DFT results

Calculations on an isolated slab with 6 metal-atom layers built from bulk ferroelectric Pca21 Hf0.5Zr0.5O2 in the (010) orientation (polar axis c, Hf and Zr in alternate planes, with 1 H2O taken up on each face per 27 Å² cell) with HSE06 on r2SCAN+rVV10 geometries (remark: not checked against measurements) yield an energy above the monoclinic bulk (space group P21/c), with H2O referenced to the free molecule at 0 K of 281.8 meV per cation and a ΔE_bulk of the parent phase relative to the m-phase (P21/c) of 66.5 meV per cation.
Calculations on a free-standing HfO2 slab (parent phase: non-polar orthorhombic Pbcn, orientation: (111), cation layers: 5) (indexed on a 4.9 × 5.7 × 5.2 Å cell, with 4 H2O taken up on each face per 48 Å² cell) with r2SCAN+rVV10 (remark: not checked against measurements) yield an energy above the monoclinic bulk (space group P21/c), with H2O referenced to the free molecule at 0 K of 29.0 meV per cation and a ΔE_bulk of the parent phase relative to the m-phase (P21/c) of 120.4 meV per cation.
With r2SCAN+rVV10, we obtain for a vacuum-separated ZrO2 (110) slab containing 4 cation planes and constructed from the tetragonal structure (space group P42/nmc) (indexed on a 3.6 × 3.6 × 5.2 Å cell, with 2 H2O taken up on each face per 26 Å² cell) (remark: not checked against measurements) an energy above the monoclinic bulk (space group P21/c), with H2O referenced to the free molecule at 0 K of -33.2 meV per cation and a ΔE_bulk of the parent phase relative to the m-phase (P21/c) of 60.9 meV per cation.